Calculated properties

We ran DFT (LDA) on AgCuO2 (C2/m) (remark: doubtful: it includes the strain energy of another functional's geometry) and found that its energy difference ΔE with respect to the Pmmm phase is 16.03 meV/atom.